{"formula": "gaseous AlCl2(NEt2)", "case": "name: dichloro(diethylamido)aluminium", "xc": "G0W0@ωB97X-D3(BJ)//ωB97X-D3(BJ)", "remark": "not checked against measurements", "binding energy of occupied level 20, counted from the highest, with levels of like energy grouped [eV]": 24.5, "binding energy of occupied level 21, counted from the highest, with levels of like energy grouped [eV]": 25.0, "binding energy of occupied level 22, counted from the highest, with levels of like energy grouped [eV]": 27.8}
{"formula": "gaseous GaMe2(dmae)", "case": "name: (2-dimethylaminoethoxo)dimethylgallium", "xc": "G0W0@ωB97X-D3(BJ)//ωB97X-D3(BJ)", "remark": "not checked against measurements", "binding energy of occupied level 20, counted from the highest, with levels of like energy grouped [eV]": 24.6, "binding energy of occupied level 21, counted from the highest, with levels of like energy grouped [eV]": 24.6, "binding energy of occupied level 22, counted from the highest, with levels of like energy grouped [eV]": 29.1, "binding energy of occupied level 23, counted from the highest, with levels of like energy grouped [eV]": 30.0}
{"formula": "gaseous BCl2(iPr-amd)", "case": "name: dichloro(N,N'-diisopropylacetamidinato)borane", "xc": "G0W0@ωB97X-D3(BJ)//ωB97X-D3(BJ)", "remark": "not checked against measurements", "binding energy of occupied level 20, counted from the highest, with levels of like energy grouped [eV]": 20.9, "binding energy of occupied level 21, counted from the highest, with levels of like energy grouped [eV]": 22.5, "binding energy of occupied level 22, counted from the highest, with levels of like energy grouped [eV]": 23.8, "binding energy of occupied level 23, counted from the highest, with levels of like energy grouped [eV]": 24.0, "binding energy of occupied level 24, counted from the highest, with levels of like energy grouped [eV]": 24.5, "binding energy of occupied level 25, counted from the highest, with levels of like energy grouped [eV]": 24.7}